{"compound": "ordered Mo0.25W0.75S2", "system": "2D sheet", "method": "HSEsol", "remark": "doubtful: it includes the strain energy of another functional's geometry", "mixing energy relative to isostructural WS2 and MoS2 sheets [meV atom⁻¹]": -1.525}